Computed values

* hydroxylated monoclinic HfO2(-111), with 2.3 terminal OH and 2.3 bridging OH per nm², O atom (in C6H18HfN3O3; bonded to 2 O) of the adsorbed product of the step O-Hf(NMe2)3* + O3 → O-Hf(NMe2)2(NMeCH2-OOOH)* (earlier: Hf(NMe2)4 binds at O-H and loses NMe2 as HNMe2), coverage 0.76 per nm²: r²SCAN on r²SCAN+rVV10 geometries (remark: the product may have lower forms) Bader charge of O (ground state) -0.05 e
* alpha-quartz silicon dioxide (P3221), Al atom occupying a Si lattice site neighboring a Ge atom occupying a Si lattice site, charge -1, atom: O with 1 Ge at 1.70 Å and 1 Al at 1.74 Å, 1.7 Å from the defect: DFT-r2SCAN Bader charge of O (ground state) -1.40 e, change in the Bader charge of O (from the perfect crystal) 0.23 e
* amorphous Al2O3 bearing 7.2 OH groups per square nanometer, surface O atom (bonded to H and 2 Al; donating an H bond to O; 2.5 Å below the adsorbate-free surface's top heavy atom) beside intact adsorbed GaMe3, coverage 0.90 per nm²: r²SCAN on r²SCAN+rVV10 geometries (remark: one small patch, and a learned potential made the glass; the surface is metastable, as it has a lower form; a bond of the surface opens) Bader charge of O (ground state) -1.57 e, Bader charge of O (with the core hole, counting its charge) -0.92 e